subsurface interstitial S under the Mo(111) surface, 1.9 S atoms/nm², most stable site 2.15 to 4.3 Å deep | RPBE on rescaled rev-vdW-DF2 geometries (remark: the same calculation in rev-vdW-DF2 missed its lab check on pure metals; metastable, as a structure with a displaced host atom lies over 1 eV lower) | absorption energy (S taken from gaseous H2S minus H2, negative if exothermic) 3.63 eV | energy relative to S on the surface 5.88 eV
perovskite SrTiO3 with 2 Ca for Sr and 2 Hf for Ti in 8 formula units, one quasi-random cell, stress-free, space group P1, pseudocubic axes a ≤ b ≤ c | PBEsol on r²SCAN+rVV10 geometries (remark: not checked against measurements) | mean Born effective charge of Ti along a 6.52 e | mean Born effective charge of Ti along b 6.52 e | mean Born effective charge of Ti along c 6.01 e | mean Born effective charge of Hf along a 6.44 e | mean Born effective charge of Hf along b 6.43 e | mean Born effective charge of Hf along c 5.71 e
a-Si:H (10% H, H$_{12}$Si$_{108}$ cell), reaction Si-Si + HBr → Si-Br + H-Si of one molecule with one Si-Si bond, at one 2.29 Å bond picked as typical, with the attacked Si bonded to 1 H and 3 Si, and the leaving Si to 4 Si at angles of 103°, 113° and 123° to the bond | r²SCAN+rVV10 (remark: a learned potential made the glass; other bonds change too; some cells of the glass have a lower form; the attacked bond doesn't fully break) | zero-point correction to the reaction energy (from the free gas and the empty glass) 0.05 eV
bare monoclinic-phase ZrO$_{2}$ ($\bar{1}$11) substrate, C atom (bonded to 3 H and N; C-N 1.46 Å) of intact adsorbed Sn(NMe2)4, coverage 0.75 per nm² | PBEsol ΔSCF on r²SCAN+rVV10 geometries (remark: not checked against measurements) | core-level C 1s binding-energy shift (relative to C bonded to 3 H and N in gaseous Sn(NMe2)4) -0.32 eV
the gas-phase oxidative addition Ru(C6H6) + HBr → RuH(C6H6)Br | PW6B95-D3(BJ)//ωB97X-D3(BJ) (ωB97X-V for some structures) (remark: the same calculation in ωB97M-V missed its lab check on activation energies; spin-contaminated) | activation enthalpy at 298 K (from separated reactants, singlet path) -17.5 kJ/mol
hexagonal vanadium aluminum carbide [P6$_{3}$/mmc], vacancy-mediated migration of nickel, on Al's site, paired with a vacancy of Al | PBEsol on r²SCAN geometries (remark: not checked against measurements; activation energies built on it missed their lab check) | migration barrier (within the (001) plane) 0.87 eV | top of the highest hop in which the guest moves (above the lowest guest-vacancy pair) 0.87 eV
α-cristobalite SiO$_{2}$(101) surface with 4.9 single silanols/nm², etch step (*CH2)Si(CH3)3 + H2O(g) → *CH3 + Si(CH3)3(OH)(g) (H2O breaking the last Si-C back bond), 1.63 nm² cell | transition-state theory on rev-vdW-DF2//r²SCAN+rVV10 (remark: r2SCAN+rVV10 missed its lab check on barriers) | log10 of the rate of crossing the barrier in s⁻¹ (from the gas at 1 Torr, per free site, 25 °C) -22.0 | log10 of the rate of crossing the barrier in s⁻¹ (from the gas at 1 Torr, per free site, 250 °C) -12.2 | log10 of the rate of crossing the barrier in s⁻¹ (from the gas at 1 Torr, per free site, 600 °C) -6.9 | log10 of the rate constant of crossing the barrier in s⁻¹ (from the adsorbed state, 25 °C) -20.1 | log10 of the rate constant of crossing the barrier in s⁻¹ (from the adsorbed state, 250 °C) -6.6 | log10 of the rate constant of crossing the barrier in s⁻¹ (from the adsorbed state, 600 °C) 0.6
chlorine loss from adsorbed SiCl$_{2}$I (SiCl$_{2}$I* → SiClI* + Cl*) on the Mo/Si-terminated (110) slab of tetragonal MoSi$_{2}$ | harmonic transition-state theory on optB88-vdW//rev-vdW-DF2 (remark: the same calculation in rev-vdW-DF2 missed its lab check on barriers) | log10 of the backward rate constant in s⁻¹ (300 °C, per site at unit coverages) 9.6
cubic platinum dialuminide [Fm$\bar{3}$m], freestanding 1.08-nm-thick (100)-oriented thin film, 7 atomic layers, both faces Al-terminated, 300 K, current along [011] | RPBE on rescaled r²SCAN geometries (remark: not checked against measurements) | ballistic conductance per width (Fermi level shifted by -0.2 eV) 10.2 G₀/nm | ballistic conductance per width (Fermi level shifted by -0.1 eV) 10.3 G₀/nm | ballistic conductance per width (Fermi level shifted by +0.1 eV) 9.27 G₀/nm | ballistic conductance per width (Fermi level shifted by +0.2 eV) 10.1 G₀/nm
NH$_{2}$/NH-terminated β-Si$_{3}$N$_{4}$(0001) (6.0 NH$_{2}$/nm², 6.0 NH/nm²), etch step (*N)SiF3 + CHF3(g) → *N(CHF2) + SiF4(g) (CHF3 breaking the last Si-N back bond; once the site has reacted with 2 HF), 1.50 nm² cell | transition-state theory on HSE06-D3(BJ)//r²SCAN+rVV10 with a CCSD(T) cluster correction (remark: r2SCAN+rVV10 missed its lab check on barriers) | log10 of the rate of crossing the barrier in s⁻¹ (from the gas at 1 Torr, per free site, 25 °C) -57.3 | log10 of the rate of crossing the barrier in s⁻¹ (from the gas at 1 Torr, per free site, 250 °C) -32.4 | log10 of the rate of crossing the barrier in s⁻¹ (from the gas at 1 Torr, per free site, 600 °C) -18.9 | log10 of the rate constant of crossing the barrier in s⁻¹ (from the adsorbed state, 25 °C) -51.4 | log10 of the rate constant of crossing the barrier in s⁻¹ (from the adsorbed state, 250 °C) -24.7 | log10 of the rate constant of crossing the barrier in s⁻¹ (from the adsorbed state, 600 °C) -10.4
a bilayer of PtSSe (Se-Pt-S from the bottom) on HfS2 sliding from AbC AbC to AbC BcA stacking, sites lettered from the bottom, anions in capitals, strained to a common lattice | rev-vdW-DF2 (remark: not checked against measurements) | lattice constant 3.622 Å | change in the electrostatic potential step (vacuum above minus below) 44.6 mV | switchable 2D polarization (half the magnitude of the change in the vertical dipole per area) 0.198 pC/m
amorphous In-Ga-Zn-O (In:Ga:Zn = 1:3:2), O atom (bonded to 1 In, 1 Ga and 1 Zn; 3.55 Å from the defect) at an O vacancy holding one H (charge -1; as H on metal; the missing O was bonded to 2 Ga and 2 Zn; nearest metals Ga at 1.8 Å, Zn at 2.2 Å, Ga at 2.4 Å, Zn at 3.3 Å and Ga at 3.6 Å) | r2SCAN (remark: not checked against measurements; a learned potential made the glass; metals trap two of the electrons, and in HSE06 such forms are almost never as stable as charge +1; without the cell's charged background, about 0.2 eV higher per unit of positive charge; with the core hole its sign may differ) | initial-state O 1s binding-energy shift (relative to its element's mean in the defect-free film) -0.08 eV | initial-state O 1s binding-energy shift (relative to the same atom without the defect) 0.00 eV